DFT results

A (110)-oriented surface of BiAlTe$_{3}$ (space group No. 11) (11.1 Å thick film) was studied in HLE17, where its theoretical electronic band gap equals 1.51 eV.